Q: What does r2SCAN give for kesterite copper magnesium tin selenide?
A: The volume is 24.0 Å³/atom.